DFT results

r²SCAN+rVV10 run on amorphous SiO2 surface with an OH density of 4.1 nm⁻², reaction O-H* + Ru(chd)(CO)3 → O-Ru(CO)3(chd·H)* (Ru(chd)(CO)3 = tricarbonyl(1,3-cyclohexadiene)ruthenium) at a full inhibitor layer of bis(dimethylamino)dimethylsilane (bound by SiMe2(NMe2)2 + H* → SiC4H12N* + C2H7N; 2.1 per nm²), less one molecule per cell,, supercell area of 1.45 nm² (remark: an unconfirmed saddle; one patch of a glass that a learned potential made; the reference layer relaxed to a lower form; the slab has a lower form) finished: Bader atomic charge of the O atom taking part in the reaction, at the transition state = -1.43 e, Bader atomic charge of the H atom taking part in the reaction, at the transition state = 0.48 e, Bader atomic charge of the Ru atom taking part in the reaction, at the transition state = 0.94 e, Bader atomic charge of the C atom taking part in the reaction, at the transition state = -0.17 e